{"formula": "RuAl", "sg": "Pm-3m", "case": "Nb on Al's site at the antiphase boundary on (110), with a shift of 1/2[1-11], after sliding sideways from the ideal structure", "xc": "PBEsol on r2SCAN geometries", "remark": "not checked against measurements", "ΔE_seg (site adjacent to the fault plane, nearest position, negative = segregation favored) [eV]": 0.082, "minimum segregation energy among sites near the fault, negative if attractive [eV]": 0.004}